formula & symmetry & method & theoretical lowest direct bandgap [eV] & theoretical SOC-corrected band gap [eV] & ρ [g/cm^3] & E_hull (compound itself excluded from the hull) [meV per atom] \\
\hline
MgHfN2 & I41/amd & HSE06 & 1.79 & 1.73 & 8.59 & -148 \\